Simulation summary

crystal & symmetry & case & theory & remark & result \\
\hline
trigonal Ta-Nb compound Ta4Nb5 & P-3m1 & - & r2SCAN+SOC & - & density of states within about 0.2 eV of the Fermi level 1.339 states/eV per atom \\
orthorhombic Sr2CuO3 (strontium copper oxide) & Immm & chlorine-on-oxygen substitution (next to 2 Cu), 1 of 15 replaced & r²SCAN & - & lattice constant a 3.559 Å; lattice constant b 4.024 Å; lattice constant c 12.73 Å; mean distance from the doped site to its 2 nearest neighbours 2.249 Å; change in volume per atom 5.006 % \\
rhombohedral Fe3SnGe (iron tin germanide) & R-3m & - & PET-OMat-S (machine-learned potential) & - & bulk modulus 106 GPa \\
tetragonal ordered Ta0.875Nb0.125 & I4/mmm & zirconium-on-tantalum substitution (site 1 of 3), 3.57% Zr substitution & r2SCAN+rVV10+SOC & - & density of states within about 0.4 eV of the Fermi level 1.319 states/eV per atom \\
cubic ordered Mg0.75Zn0.25O & P-43m & copper-on-zinc substitution, 1 of 4 replaced & revTPSS & doubtful: it includes the strain energy of another functional's geometry & substitution energy 2.83 eV \\
tetragonal SrIr2SnSb (strontium iridium tin antimonide) & P4/nmm & - & r²SCAN & - & volume 21.9 Å³/atom \\
cubic Pt-Ag compound PtAg3 & Pm-3m & - & r2SCAN+rVV10 & - & density of states within about 0.4 eV of the Fermi level 0.297 states/eV per atom \\
AuAg2 & Fddd & Pd substituting for Au, 1 in 8 & PET-MAD-S 1.6 (machine-learned potential) & - & substitution energy -0.13 eV \\